Calculated properties

Li2Cu3 (P-1); r²SCAN+rVV10; formation enthalpy: 0.00 eV per atom